[DFT (r2SCAN)] YPd₄ZnAl₂ in No. 166: R(450 nm) = 49 %, R(550 nm) = 61 %, R(633 nm) = 73 %, R(650 nm) = 75 %
[r2SCAN+rVV10] Fr₄PtO₄ in No. 87: density of electronic states at ε_F = 0.36 per eV per atom
[r2SCAN+rVV10] HgSnBi₂ in No. 123: DOS(E_F) (with SOC) = 0.56 per eV per atom
[DFT (r2SCAN)] Na2Pb(SeO4)2 in R-3m: ΔE_f = -1.26 eV per atom
[DFT (r2SCAN)] TaFe5 in Cmmm: unscreened Drude plasma energy = 4.57 eV, smallest principal value of unscreened ħω_p = 3.92 eV, energy of the lowest plasmon mode = 16.99 eV, total solar absorptance of an opaque surface = 41 %, visible light transmittance of a 10 nm film = 18 %, spectral extent of optical hyperbolicity = 0.00 eV
[DFT (r2SCAN)] Mg₂WPt₉ in No. 123: real relative permittivity (n² − k²) at 633 nm = -7.4, optical dielectric constant (imaginary part, 633 nm) = 46
[DFT (r2SCAN)] Sr₂ScAg₃Sn₄ in No. 115: volume-normalized absorption cross section of a small nanosphere in water (400–700 nm) = 21 μm²/μm³, volume-normalized absorption cross section of a small nanosphere in water (700–1350 nm) = 6.0 μm²/μm³
[r2SCAN+rVV10 shifted to the HSE06 gap] MgSnTe₂ in No. 156: static index of refraction (electronic only) = 3.16, electronic contribution to the dielectric constant = 10.0, refractive index at a wavelength of 589 nm = 3.97, double refraction at long wavelengths = 0.117, birefringence at a wavelength of 589 nm = 0.426, direct absorption onset at α = 1 μm⁻¹ = 1.85 eV
[r2SCAN+rVV10] InMo₃Te₃ in No. 176: average Bader volume of In = 27.8 Å3, average Bader volume of Mo = 15.2 Å3, average Bader volume of Te = 34.6 Å3
[DFT (r2SCAN)] VCuSb in I4/mmm: V spin moment magnitude (with SOC) = 1.50 Bohr magnetons
[DFT (r2SCAN)] Ba₂Zn₄AlGe₃ in No. 115: R(450 nm) = 55 %, R(550 nm) = 48 %, R(633 nm) = 49 %, R(650 nm) = 48 %
[DFT (r2SCAN)] ScZrTi2N4 in P2/m: elastic constant C44 = 189 GPa, elastic constant C55 = 193 GPa, elastic constant C66 = 181 GPa, elastic constant C15 = -18.6 GPa, elastic constant C25 = 20.0 GPa, elastic constant C35 = 2.6 GPa